DFT results

MgCd2Hg2S5 (space group No. 160) by PET-OMat-S (machine-learned potential) => volume 25.8 Å³ per atom
YMoGe (space group No. 129) by PBEsol+DMFT => largest lasting moment of a d shell in the paramagnet 0.074 μB, largest instantaneous moment of a d shell 1.747 μB, mass enhancement of the quasiparticles 1.037
KNaLiSb (space group R3m), on the lattice of KNaLiAs by PBEsol => mean distance to the nearest neighbour 2.967 Å, mean distance from the Sb site to its 6 nearest neighbours 2.859 Å
BaSn3O4 (space group No. 190) by PBEsol => mean electron mass 0.50 electron masses
YAlO2S (space group P4mm) by BLYP => volume 15.3 Å³ per atom
KClF6 (space group No. 148), +0.75% strain applied along the [11-20] axis by PBEsol => energy relative to the unstrained cell 0.035 meV/atom, uniaxial stress, positive in tension 0.111 GPa
wurtzite ZnS (space group P63mc), +2.4% uniaxial strain along [11-20] by PET-MAD-S 1.6 (machine-learned potential) => energy relative to the unstrained cell 3.079 meV/atom, uniaxial stress, positive in tension 2.114 GPa
PbSnZn2Te4 (space group No. 12) by HSE06 => shear modulus (Hill average) 16.77 GPa, Young's modulus (Hill average) 45.17 GPa, Poisson's ratio (Hill average) 0.346, longitudinal speed of sound in a polycrystal 3.166 km/s, transverse speed of sound in a polycrystal 1.535 km/s, elastic Debye temperature 168.7 K
AgCuZnPbTe4 (space group No. 82) by HSE06 (remark: doubtful: it includes the strain energy of another functional's geometry) => energy of formation -0.27 eV per atom
LiSn2I5 (space group No. 5), +1% strain applied along the [100] axis by AM05 => volume 40.2 Å³ per atom
RbK2ScCl6 (space group No. 148), +0.5% strain applied along the [11-20] axis by MACE-MPA-0 (machine-learned potential) => volume 33.3 Å³ per atom
Ge2SiC (space group No. 25), biaxially strained by +3% in the (001) plane by sX-LDA => computed band gap 0.00 eV
Hg4SeS3 (space group No. 38) by r2SCAN+D3(BJ)-ATM => energy of mixing from HgS and HgSe in the P42/mnm structure 4.130 meV/atom
YScAlN3 (space group No. 156) by rev-vdW-DF2 => volume 11.4 Å³ per atom
LaHgO6I (space group No. 149) by r2SCAN+D3(BJ) => hole mass (harmonic mean over directions) 3.529 m_e
SrGeTe2 (space group No. 166) by HSE06 => computed band gap 2.03 eV
RaMg2TeS2 (space group Immm) by PBEsol => bulk modulus 47 GPa
SnGeSSe (space group No. 59), P = 1 GPa by BEEF-vdW => volume 25.1 Å³ per atom
PdAl2 (space group No. 225), biaxially strained by +1.2% in the (001) plane by optPBE-vdW => volume 17.8 Å³ per atom
SrAg3Si2 (space group No. 191) by vdW-DF2 => density of states within about 0.2 eV of the Fermi level 0.515 states/eV per atom
NbRhCo2 (space group No. 123) by SG4 => density of states within about 0.2 eV of the Fermi level 0.856 states/eV per atom, mean Fermi velocity 3.127 10⁵ m/s, Drude plasma energy (mean over directions) 4.803 eV, Drude plasma energy (in the basal plane) 4.729 eV, Drude plasma energy (along c) 4.948 eV, resistivity times mean free path, ρλ (mean over directions) 9.186 10⁻¹⁶ Ω m²
Br2ICl (space group No. 12), biaxially strained by -3% in the (001) plane by rVV10 (remark: doubtful: it relaxed to a cell whose proportions differ from the given one's by over 8%; without LO-TO splitting) => top optical phonon 238 cm⁻¹
SnSi2 (space group No. 74), P = 2 GPa by revTPSS => density of states within about 0.2 eV of the Fermi level 0.126 states/eV per atom
ScAgS2 (space group No. 156) by SOGGA => hole mass (harmonic mean over directions) 0.430 m_e
Be2Hg4TeSe5 (space group Cm), -4.5% biaxial strain in the (001) plane, other dimensions held by PBEsol (remark: without LO-TO splitting) => top optical phonon 570 cm⁻¹
Pt2Pd3 (space group No. 139), biaxially strained by +1.5% in the (110) plane by PBEsol => density of states within about 0.2 eV of the Fermi level 1.915 states/eV per atom, energy relative to the unstrained cell 3.755 meV/atom, mean in-plane stress, positive in tension 2.580 GPa
Au6CdAg (space group No. 65) by PET-MAD-S 1.6 (machine-learned potential) => shear modulus (Hill average) 22.48 GPa, Young's modulus (Hill average) 63.03 GPa, Poisson's ratio (Hill average) 0.402, longitudinal speed of sound in a polycrystal 2.912 km/s, transverse speed of sound in a polycrystal 1.180 km/s, elastic Debye temperature 151.7 K
MgCd3SSe3 (space group No. 160), biaxially strained by -1% in the (0001) plane by HSE06 => volume 27.1 Å³ per atom
LiSr2CuO4 (space group P4/mmm) by PBEsol (remark: doubtful: the gap is so narrow that the bands may be inverted) => hole mass (harmonic mean over directions) 0.983 m_e
Zn6Se5Te (space group P3m1) by Stillinger-Weber (force field) => volume 23.8 Å³ per atom
InAlNSb (space group No. 156) by PBEsol => energy of formation 0.00 eV per atom
CdMg3Se4 (space group Pmm2) by SG4 => lowest optical phonon at the zone centre (negative if imaginary) 43.49 cm⁻¹, mean electronic relative permittivity 5.329, long-wavelength refractive index (mean over directions) 2.308